Calculated properties

HfAl (P6̄m2), (112̄0) facet, t_film = 7.7 Å by GGA-PBEsol (remark: doubtful) => density of electronic states g(E) within roughly 0.2 eV on either side of the Fermi level 0.577 states/eV per atom
β-GaCo, (1 1 0) facet, t_film = 4.1 Å by LDA (VWN) (remark: doubtful) => density of electronic states g(E) within roughly 0.2 eV on either side of the Fermi level 1.626 states/eV per atom
face-centered cubic copper, (0 0 1) facet, t_film = 9.1 Å by r²SCAN => density of electronic states g(E) within roughly 0.2 eV on either side of the Fermi level 0.266 states/eV per atom
LiMg₂Sn (Cm), (0 1 0) facet, t_film = 5.0 Å by GGA-PBEsol => density of electronic states g(E) within roughly 0.2 eV on either side of the Fermi level 0.488 states/eV per atom